DFT results

Pb2O3 (Cmcm) by r2SCAN+rVV10 => hole eff. mass (a direction) 1.2 m0, mh* (∥ c) 1.6 m0, m*h,b 4.6 m0
SrAs2O6 (P63/mcm) by r²SCAN => mh* (ab plane) 9.8 m0, mh* (∥ c) 2.6 m0
Ba2CdO2Br2 (C2/m) by r2SCAN+rVV10 => hole effective mass at 8° from the a axis 3.9 m0, m*h,b 4.0 m0, hole eff. mass (8° from ab-plane normal) 11 m0
Cs2SF6 (P-3m1) by r²SCAN => mh* (ab plane) 10 m0
C6H8CdN6O6 (P21/c) by r2SCAN+rVV10 => m* of holes at 19° from the normal to (100) 1.4 m0, m*h,b 4.9 m0
Na2Sc2ThTe6 (C2/m) by r2SCAN+rVV10 => hole effective mass at 2° from the a axis 0.32 m0, m*h,b 0.53 m0, hole eff. mass (2° from ab-plane normal) 5.0 m0
SrFeOSe (Pnma) by r²SCAN => m*h,b 5.1 m0, mh* (∥ c) 24 m0
CsCdScF6 (Imma) by r²SCAN => hole eff. mass (a direction) 1.3 m0, m*h,b 14 m0, mh* (∥ c) 17 m0
Sc(NH3)Br3 (P-1) by r2SCAN+rVV10 => hole effective mass at 5° from the a axis 0.61 m0, hole effective mass mh* at 7° to the [01−1] axis 2.9 m0, hole effective mass mh* at 13° to the [1−1−1] axis 23 m0
CsRe(PO4)2 (P-3) by r²SCAN => mh* (ab plane) 5.5 m0
lanthanum zinc titanate (La2ZnTiO6) (R-3) by r²SCAN => mh* (ab plane) 1.4 m0, mh* (∥ c) 1.2 m0
In3O4F (Cc) by r²SCAN => hole mass 4° off the c-axis 2.9 m0, m*h,b 6.2 m0, m* of holes at 4° from the normal to (100) 15 m0
BH3Se (Pmc2_1) by r2SCAN+rVV10 => mh* (∥ c) 0.83 m0, hole eff. mass (a direction) 3.0 m0, m*h,b 29 m0
Li2ZnSiSe4 (Pc) by r²SCAN => m*h,b 0.74 m0, hole eff. mass (13° from ab-plane normal) 1.4 m0, hole effective mass at 13° from the a axis 2.3 m0
NaIn2F7 (Cmmm) by r²SCAN => hole eff. mass (a direction) 1.9 m0, m*h,b 26 m0
Ga2TeSe2 (Cc) by r2SCAN+rVV10 => hole mass 13° off the c-axis 0.39 m0, m* of holes at 13° from the normal to (100) 1.4 m0, m*h,b 4.5 m0
Sr2MgN2 (Ibam) by r²SCAN => m*h,b 0.49 m0, mh* (∥ c) 0.71 m0, hole eff. mass (a direction) 1.8 m0
NaZnFe2(PO4)3 (P2_12_12_1) by r2SCAN+U => hole eff. mass (a direction) 13 m0, m*h,b 18 m0, mh* (∥ c) 35 m0
Sr2AgUS5 (Cmc21) by r2SCAN+rVV10 => mh* (∥ c) 1.2 m0, hole eff. mass (a direction) 2.6 m0
C14H38N4NiO10 (P-1) by r2SCAN+rVV10 => hole mass 2° off the c-axis 6.0 m0
C9H17B9FeO2 (P-1) by r2SCAN+rVV10 => hole effective mass mh* at 19° to the [01−1] axis 17 m0, hole effective mass mh* at 24° to the [1−1−1] axis 45 m0
RbFeAs2O7 (P-1) by r2SCAN+U => hole effective mass mh* at 6° to the [1−10] axis 4.8 m0, hole effective mass mh* at 20° to the [110] axis 18 m0, hole mass 4° off the c-axis 35 m0
K2GeSeS2 (P-1) by r2SCAN+rVV10 => hole effective mass mh* at 21° to the [11−1] axis 3.1 m0, m* of holes at 23° from the normal to (100) 4.1 m0, hole mass 19° off the c-axis 5.3 m0
Li2PaUN4 (I-4m2) by r²SCAN => mh* (ab plane) 0.97 m0
Rb2Sr(CO3)2 (R-3m) by r²SCAN => mh* (ab plane) 2.3 m0, mh* (∥ c) 23 m0
LaInTe2 (Amm2) by r2SCAN+rVV10 => hole eff. mass (a direction) 0.19 m0, m*h,b 0.23 m0, mh* (∥ c) 3.9 m0
C30H36B2O4 (P-1) by r2SCAN+rVV10 => hole effective mass at 6° from the a axis 4.3 m0
SrPuN2 (P6_3/mmc) by r²SCAN => mh* (ab plane) 2.3 m0, mh* (∥ c) 0.71 m0
Nb2Te3O11 (P2_12_12) by r²SCAN => mh* (∥ c) 0.68 m0, hole eff. mass (a direction) 8.9 m0
BiMgCoO5 (P2_1/c) by r2SCAN+U => m*h,b 2.5 m0, hole mass 4° off the c-axis 5.9 m0, m* of holes at 4° from the normal to (100) 13 m0
RbNbO(AsO4)Cl (P4/nmm) by r²SCAN => mh* (ab plane) 22 m0, mh* (∥ c) 0.72 m0
SbOF3 (Imma) by r2SCAN+rVV10 => hole eff. mass (a direction) 2.1 m0, m*h,b 3.4 m0, mh* (∥ c) 5.2 m0